CH4N2Se [P4/nmm]
functional: HSE06+D3(BJ)
calculated band gap: 4.8 eV

Al1 Cl4 Hg2 In1 [Cm]
functional: PET-OMat-S (machine-learned potential)
remark: doubtful: it relaxed to a cell whose proportions differ from the given one's by over 8%
lowest optical phonon at the zone centre (negative if imaginary): 12.17 cm⁻¹

Al7 Mo6 [R-3m], +2% [0001] uniaxial strain, lateral dimensions fixed
functional: EAM (force field)
remark: doubtful: it relaxed to a cell whose proportions differ from the given one's by over 8%
energy relative to the unstrained cell: 5.448 meV/atom
uniaxial stress, positive in tension: 5.385 GPa

Li7Ni3 [C2/m]
functional: N12
formation energy: 0.1 eV per atom

F1 Mn1 N1 [Pmn21]
functional: PBEsol
remark: doubtful: it relaxed to a cell whose proportions differ from the given one's by over 8%
density of states within about 0.2 eV of the Fermi level: 0.533 states/eV per atom
largest spin moment on one atom: 1.678 μB

Ru2Al3Ga [C2]
functional: WC
volume: 14 Å³ per atom

Mo1 O8 V2 [Cmm2], +1.5% [100] uniaxial strain, lateral dimensions fixed
functional: PET-MAD-S 1.6 (machine-learned potential)
energy relative to the unstrained cell: 2.280 meV/atom
uniaxial stress, positive in tension: 3.647 GPa

Al1 Cu1 Se2 [Cm], at the lattice parameters of CuAlS2
functional: GAM
median energy of the optical transitions: 5.250 eV

wurtzite GaAs, (11-20) biaxial strain, ε = +3%
functional: PET-OMAD-S (machine-learned potential)
energy relative to the unstrained cell: 16.89 meV/atom
mean in-plane stress, positive in tension: 3.790 GPa

Ca1 Cl6 Sr2 [Immm]
functional: r2SCAN+D3(BJ)
calculated band gap: 5.7 eV

Co2 Mg1 Ta1 [Fm-3m]
functional: PBEsol+DMFT
largest lasting moment of a d shell in the paramagnet: 0.342 μB
largest instantaneous moment of a d shell: 1.416 μB
mass enhancement of the quasiparticles: 1.593

Ag2 Cu2 Eu1 Ge4 La1 [C222]
functional: r²SCAN
remark: without LO-TO splitting
highest zone-center phonon frequency: 242 cm⁻¹